DFT results

| formula | space group | system | functional | remark | binding energy Eb of the defect pair (negative for attraction) [eV] |
|---|---|---|---|---|---|
| Zn9Te8Cl | Cm | close pair | PBE+D4+U | doubtful: it includes the strain energy of another functional's geometry | -1.519 |
| GaGe8Si3 | P1 | far pair | GFN1-xTB (tight binding) | - | -0.398 |
| Y4Sc2In2SN7 | Cm | close pair | LDA | doubtful: it includes the strain energy of another functional's geometry | -0.617 |
| ZrSn3AsTe7 | R-3m | middle pair | PBEsol | doubtful | -0.097 |
| Ga12SbTe8Se3 | P31m | middle pair | r²SCAN+D4 | doubtful: it includes the strain energy of another functional's geometry | 0.036 |
| Bi7Sb | R-3m | far pair | PET-OMAD-S (machine-learned potential) | doubtful: the cell, or its vacuum, may be too small for this result | -0.005 |
| Hf3Zr4ON6 | P1 | far pair | PBE | doubtful | 0.292 |
| Tl6SeI5 | P1 | middle pair | r²SCAN+rVV10 | - | -0.400 |
| Si6CN7 | Pm | close pair | r2SCAN | doubtful: it includes the strain energy of another functional's geometry | -0.090 |
| Hf5AlN8 | Pm | close pair | MACE-MPA-0 (machine-learned potential) | - | 0.943 |
| Ga7HgAs8 | P-4m2 | far pair | GFN1-xTB (tight binding) | - | 0.386 |
| ordered Sn3Si6.5Ge10.5Al | Cm | close pair | AM05 | doubtful: it includes the strain energy of another functional's geometry | 0.372 |
| BC8 | - | 2D form, close pair | SevenNet-0 (machine-learned potential) | - | 0.871 |
| B11SiAs2 | P1 | far pair | RPBE | doubtful: it includes the strain energy of another functional's geometry | 1.117 |
| Si6ON7 | P1 | middle pair | PBE+D3 | doubtful: it includes the strain energy of another functional's geometry | -1.115 |
| Bi2V2O7Cl | P1 | middle pair | r²SCAN+rVV10 | doubtful: it includes the strain energy of another functional's geometry | -0.030 |
| In5SiGa2Te2Se6 | P3m1 | close pair | PBE+D3(BJ) | doubtful: the reference from which the result counts may be unsound | -0.587 |
| Cd3Ag2Hg10Te15 | P1 | far pair | LDA | doubtful: it includes the strain energy of another functional's geometry | 0.112 |
| Na5MgAg2O4 | P1 | middle pair | PET-OMAD-S (machine-learned potential) | - | 0.648 |
| Ag8Br2SI5 | P3m1 | far pair | PBEsol | doubtful | -0.086 |
| Mg9Te8S | Cm | close pair | PBEsol+D3 | doubtful: it includes the strain energy of another functional's geometry | -0.002 |
| GeAs5Te9 | Cm | far pair | LDA | doubtful: it includes the strain energy of another functional's geometry | -0.055 |
| Ge3Si8P | P1 | middle pair | PBE | doubtful: the cells may differ in a second way, such as a distortion that only some of them made, so their differences needn't come from the stated change | 0.028 |
| YTh3P7Cl | Cm | far pair | r2SCAN | doubtful | 1.381 |